First-principles data

When La replacing Hf in HfZrO₄ (hafnium zirconate) (Cmmm, #65) is calculated with r²SCAN with HSE06 band edges (remark: a further charge may be stable; this method missed its lab check), the highest stable charge is 0.00 e and the lowest stable charge is -1 e.

When the Cr–As pair (neutral atoms, isolated) (collision: head-on, energy: CM frame, electronic state: lowest found) is calculated with scalar-relativistic r²SCAN (remark: not checked against measurements), the distance of closest approach (at 1 eV) is 1.762 Å, the distance of closest approach (at 3 eV) is 1.669 Å, the distance of closest approach (at 10 eV) is 1.494 Å, the distance of closest approach (at 30 eV) is 1.274 Å, the distance of closest approach (at 100 eV) is 1.012 Å and the distance of closest approach (at 300 eV) is 0.776 Å.

When the gas-phase dissociative electron attachment e⁻ + SnCl2(NEtMe) → SnCl2 + NEtMe⁻ is calculated with B2GP-PLYP-D3(BJ)//ωB97X-D3(BJ) (remark: not checked against measurements), the thermochemical threshold energy at 0 K is 0.49 eV.

When polar o-phase HfO₂ (Pca2_1) doped with Ca on 3.12% of cation sites, with 1.56% of the O sites vacant for charge compensation and a further 1.56% vacant uncompensated (no applied stress, one quasirandom Hf₃₁CaO₆₂ supercell, single-domain homogeneous reversal by way of the T phase (P4_2/nmc)) is calculated with r²SCAN+rVV10, the volume per cation site (at the transition state) is 33.20 Å³ and the calculated band gap (at the transition state) is 1.89 eV.

When the gas-phase reaction ZrCp2Cl2 + HF → ZrCp2FCl + HCl is calculated with r²SCAN-D4//PBE0-D3(BJ) (remark: not checked against measurements), the reaction enthalpy at 298 K is -14.7 kJ/mol.

We ran ωB97M-V/SMD//B3LYP-D4 on Si–O bond cleavage in Si(OSiH₃)₂F-OSiH₃ (SiO₂ cluster model) by HF₂⁻ and NH₄⁺ in aqueous solution (associative mechanism, 3 additional explicit waters, preformed etchant complex at 1 mol/L) (remark: this method missed its lab check) and found that its gas-phase electronic part of the Gibbs energy barrier at 25 °C is -9.0 kJ/mol, its continuum solvation part of the Gibbs energy barrier at 25 °C is -12.6 kJ/mol, its zero-point part of the Gibbs energy barrier at 25 °C is 13.3 kJ/mol, its thermal enthalpy part of the Gibbs energy barrier at 25 °C is -2.9 kJ/mol and its entropic (-TΔS) part of the Gibbs energy barrier at 25 °C is 65.0 kJ/mol.

We ran rev-vdW-DF2 on AlBrI₃(a) → AlBrI₂(a) + I(a) on the Al-terminated (110) face of Al₃Ti and found that its Al-I distance in the transition state (breaking bond) is 4.33 Å, its magnitude of the transition state's imaginary frequency (rigid slab) is 16 cm-1, its net Bader charge on the adsorbate in the transition state is -0.76 e and its zero-point correction to the forward barrier is -0.01 eV.

We ran r²SCAN on HSE06 geometries on Ga replacing Si in 4H-carborundum (4H polytype, charge 0, spin 1/2, on the hexagonal site of Si, about C1 symmetry, nucleus: C with 4 Si at 1.89 to 1.90 Å, 6.05 Å from the atom with the most spin) (remark: in a test radical the isotropic part was over 25% off the all-electron value) and found that its isotropic ¹³C hyperfine coupling a is 8.97 MHz and its axial ¹³C hyperfine coupling b (A∥ = a + 2b) is 6.13 MHz.

We ran rev-vdW-DF2 on r²SCAN+rVV10 geometries on one NH3 molecule in phosphosilicate glass with one P to eight Si (modelled as Si32P4O74) (at one cell's lowest site, centred 2.25 Å from the nearest atom of the undisturbed glass, closest contact N to Si 1.98 Å) (remark: not checked against measurements; the glass is a bond-switching model) and found that its solution energy (from the free gas, negative if bound) is -0.82 eV.

When a complex of In on a lattice site and Zn on a lattice site in c-elemental silicon (charge -1, atom: In with 3 Si at 2.52 Å and 1 Zn at 2.85 Å, part of the defect) is calculated with PBEsol ΔSCF on r²SCAN geometries (remark: such values missed their lab check, which had only other elements; one k-point can split like atoms by about 0.3 eV; less sure, as charge may have moved towards the hole), the core-level In 3d binding-energy shift (relative to In on Si's site at charge -1) is 0.56 eV.

When a Ga atom (bonded to 4 O at 1.85 to 1.91 Å) in Ga₂O₃ (amorphous) (quenched structure 4, no defects) is calculated with r²SCAN (remark: such values missed their lab check; a learned potential made the glass), the quadrupole coupling C_Q of ⁷¹Ga is -9.3 MHz and the field-gradient asymmetry η is 0.77.

When gaseous NO3⁺ (triplet, in loosely held pieces, cation of: the neutral radical of the nitrato ligand) is calculated with ωB97X-D3(BJ), the shortest N-O distance is 1.111 Å.

We ran PBE0-D3(BJ)//ωB97X-D3(BJ) on the process SiOF(OH)(g) + e⁻ → SiO(OH)(g) + F⁺(g) + 2e⁻ (remark: not checked against measurements) and found that its thermochemical threshold energy at 0 K is 23.52 eV.

We ran r²SCAN on a single Cl atom inserted into amorphous Ta₂N (averaged over cells) (remark: not checked against measurements; the glass itself settled at a site, which makes this unsure; a most stable site has a host atom moved to another place, and a lower one may have been missed; a cell of the glass isn't fully settled; a learned potential made the glass) and found that its zero-point correction to the solution energy at the most stable site (from Cl2 gas) is 0.03 eV.

We ran optB88-vdW//rev-vdW-DF2 on the Co(CH₂CHCH₂)(CO)₂* fragmentation step giving Co(CH₂CHCH₂)(CO)* + CO* on a CoAl(110) slab with an Al/Co mixed termination (remark: this method puts whole depositions too far uphill) and found that its reaction energy (each species adsorbed separately) is -0.19 eV.

When the Zn–Se pair (neutral atoms, isolated) (Zn → Se (at rest), vs. E_lab, classical scattering on the repulsive part of V(r), lowest state found) is calculated with scalar-relativistic r²SCAN (remark: not checked against measurements), the nuclear stopping cross section (at 183 eV) is 332 eV Å², the nuclear stopping cross section (at 548 eV) is 635 eV Å², the nuclear stopping cross section (at 1828 eV) is 1200 eV Å² and the nuclear stopping cross section (at 5484 eV) is 1840 eV Å².

When a C atom (in CH3; bonded to 3 H, and to Si of the surface) of reacted GaMe3 (split into C2H6Ga (on Ge) and CH3 (on Si)) on Si₀.₅Ge₀.₅(100)-(2×1):H with one H per dimer atom (coverage = 0.82/nm2) is calculated with HSE06 ΔSCF on r²SCAN+rVV10 geometries (remark: its lab check passed, but had no case like this; one random arrangement of the alloy; other products may be lower), the core-level C 1s binding energy (from the vacuum level of the adsorbate-free surface, calibrated to one measured line) is 289.08 eV.

We ran scalar-relativistic r²SCAN on the Si–Ni pair (neutral atoms, isolated) (lowest electronic state identified) and found that its energy of the next electron configuration found above the lowest (1 Å apart) is 0.23 eV, its energy of the next electron configuration found above the lowest (1.1 Å apart) is 0.25 eV, its energy of the next electron configuration found above the lowest (1.2 Å apart) is 0.44 eV, its energy of the next electron configuration found above the lowest (1.3 Å apart) is 0.04 eV, its energy of the next electron configuration found above the lowest (1.4 Å apart) is 0.24 eV and its energy of the next electron configuration found above the lowest (1.5 Å apart) is 0.43 eV.

We ran rev-vdW-DF2 on the elementary step Ta(cyclo[CCHCHCHCH])* → Ta* + cyclo[CCHCHCHCH]* over Al₃Ta(110) with Al termination (remark: this method puts whole depositions too far uphill) and found that its reaction energy (each species adsorbed separately) is 2.19 eV.

We ran scalar-relativistic r²SCAN on an isolated pair of neutral Co and W atoms (lowest electronic state found) and found that its energy of the next electron configuration found above the lowest (0.9 Å apart) is 0.31 eV, its energy of the next electron configuration found above the lowest (1 Å apart) is 0.11 eV, its energy of the next electron configuration found above the lowest (1.1 Å apart) is 0.11 eV, its energy of the next electron configuration found above the lowest (1.2 Å apart) is 0.15 eV, its energy of the next electron configuration found above the lowest (1.3 Å apart) is 0.36 eV and its energy of the next electron configuration found above the lowest (1.4 Å apart) is 0.55 eV.

When an ordered monolayer of the phosphonic acid C12H27O3P (R-PO(OH)2 → RPO3H* + H*, R = dodecyl, H* on a surface anion) on bare rutile TiO2(110) (packing density 3.49 molecules/nm², 2 per supercell) is calculated with rev-vdW-DF2 (remark: not checked against measurements; sensitive to the slab's thickness; protons moved, so the layer isn't quite the equation's product), the reaction energy per molecule (from the uncoated surface and the gas, negative if favourable) is -3.28 eV and the reaction energy per area (from the uncoated surface and the gas, negative if favourable) is -11.4 eV/nm².

When an O atom (bonded to 1 Ga and 2 Zn; 3.80 Å from the defect) at an O vacancy (charge 0; the missing O was bonded to 2 In and 1 Ga; nearest metals In at 1.6 Å, Ga at 1.9 Å, In at 2.0 Å, Ga at 3.2 Å and Ga at 3.2 Å) in amorphous In-Ga-Zn oxide (In:Ga:Zn = 1:3:2) is calculated with LAK on r²SCAN geometries (remark: such values missed their lab check; a learned potential made the glass), the quadrupole coupling C_Q of ¹⁷O is 3.92 MHz.

We ran scalar-relativistic MP2 on the H–Ni pair (neutral atoms, isolated) (collision: head-on, energy: CM frame, electronic state: lowest found) (remark: not checked against measurements) and found that its distance of closest approach (at 1 eV) is 0.981 Å, its distance of closest approach (at 3 eV) is 0.911 Å, its distance of closest approach (at 10 eV) is 0.766 Å, its distance of closest approach (at 30 eV) is 0.599 Å, its distance of closest approach (at 100 eV) is 0.4191 Å and its distance of closest approach (at 300 eV) is 0.2812 Å.

We ran ωB97M-V//r²SCAN+rVV10 on the etch step (*O)3Si(OH) + H2O(g) → (*O)2Si(OH)2 + *OH (H2O breaking the Si-O back bond) on amorphous SiO2 with 4.1 OH per nm² (at a site where one Si atom starts bonded to O at 1.59, O at 1.61, O at 1.64, O at 1.65 Å, 1.45 nm² cell) (remark: not checked against measurements; one patch of a glass that a learned potential made; one site of one small amorphous model; the surface is metastable, as it has a lower form) and found that its adsorption energy before reaction (negative if bound) is -0.67 eV, its reaction energy (from the separated reactants to the product) is -1.06 eV and its reaction energy (from the separated reactants to the product, at the best site found) is -1.23 eV.